Calculated properties

## reaction Ru(dmbd)(CO)3* + O* → Ru(CH3C(CH)C(CH2)CH3)(CO)3* + OH* on Ru(10-15), dmbd: 2,3-dimethylbutadiene
r2SCAN+rVV10//rev-vdW-DF2 results
remark: the same calculation in rev-vdW-DF2 missed its lab check; the barrier may be far too high, as the path may not begin at the reactant's lowest pose
activation barrier from the separately adsorbed reactants: 1.80 eV

## β-Si3N4(0001) with surface densities of 6.0 nm⁻² for NH2 and 6.0 nm⁻² for NH, band of the Mo-N stretch of N bonded to two C and Mo (mixed with the skeletal bend at Mo bonded to four N; the higher in wavenumber of 2 such; one mode per cell) at the reacting site after the step N-H* + Mo(NtBu)2(NMe2)2 → N-Mo(NtBu)2(NMe2)* + HNMe2, 1.5 nm² cell
DFT (PBEsol) results
remark: not checked against measurements; the product may have lower forms
infrared intensity (per cell, field normal to the surface): 1.3 km/mol